Computed values

With DFT-PBEsol, we obtain for Ta3Ti2C5 (R-3m) a density of states within about 0.4 eV of the Fermi level of 0.292 states/eV per atom.